Simulation summary

Formula  Symmetry  System  Functional  Remark  Lowest optical phonon at the zone centre (negative if imaginary) [cm⁻¹]
MgAg2  Immm  -0.75% uniaxial strain along [001]  PET-MAD-S 1.6 (machine-learned potential)  -  105.8
MgCdBr4  -  sheet  PBE+D3  -  62.21
GaAlN2  No. 156  -  r2SCAN+D4  -  191.5
Hf2RuTiO8  C222  -  MACE-MPA-0 (machine-learned potential)  -  61.84
La3ScAl2O9  Cmmm  -  MACE-MPA-0 (machine-learned potential)  -  -99.98
Cu2GaAlO4  No. 164  -  PBEsol  -  60.93
rock-salt scandium nitride  -  under uniaxial strain of -1.2% in the [110] direction  PBEsol  -  292.2
PtS2  P-3m1  +0.8% biaxial strain in the (0001) plane  PET-MAD-S 1.6+D3(BJ) (machine-learned potential)  doubtful: it relaxed to a cell whose proportions differ from the given one's by over 8%  302.8